DFT results

compound	space group	case	method	result
CrSeI	Pmmn	two-dimensional crystal, 3 monolayers	rVV10	IP 5.39 eV
TiMn₂Ga₅(1 0 0) slab	I4/mmm	3.8 Å thin film	DFT-PBEsol	calculated electronic band gap 0.00 eV